tetragonal WSi2 (space group I4/mmm) (-1.5% biaxial strain in the (100) plane, other dimensions held) was studied in WC, where its density of states within about 0.2 eV of the Fermi level equals 0.081 states/eV per atom.
HfTiV2O8 (space group Pm) (+2.4% biaxial strain in the (010) plane, other dimensions held) was studied in DFT (PBEsol) (remark: doubtful: the gap is so narrow that the bands may be crossed or inverted), where its calculated band gap equals 0.05 eV.
Bi2 Ni3 Sn2 (space group #8) (P = 6 GPa) was studied in DFT (PBE), where its density of states within about 0.2 eV of the Fermi level equals 0.461 states/eV per atom.
Within DFT (PBEsol), In1 N3 Sc1 Y1 (space group #107) is found to have an elastic Debye temperature of 592.6 K.